Calculated properties

Calculations on ordered Mn3Ge0.5Si0.5 in Amm2, No. 38 with r2SCAN yield a C44 of 86.0 GPa, a C55 of 54.9 GPa and a C66 of 57.7 GPa. With r2SCAN+rVV10, we obtain for C26H10F2N4Se2 in P-1, No. 2 a C24 of 0.1 GPa, a C25 of -1.7 GPa, a C26 of 4.8 GPa, a C34 of -0.9 GPa, a C35 of -5.7 GPa and a C36 of 5.0 GPa. Calculations on Pt4GaSn in P4/mmm with r2SCAN yield a C11 of 212 GPa, a C12 of 189 GPa, a C13 of 151 GPa, a C33 of 195 GPa, a C44 of 44.0 GPa and a C66 of 112 GPa. Calculations on Ca2PdPtGe4 in Amm2 with r2SCAN yield a C11 of 118 GPa, a C12 of 92.1 GPa, a C13 of 29.0 GPa, a C22 of 159 GPa, a C23 of 58.4 GPa and a C33 of 81.8 GPa.